Calculated properties

S-for-Si substitution at the (211) twin boundary in C11b WSi2, Si substitutional site, 1.2 Å off the boundary plane, 1 solute/0.85 nm² / r²SCAN (remark: not checked against measurements) / energy change on moving the solute from a substitutional site in bulk WSi2 to the segregation site: -1.31 eV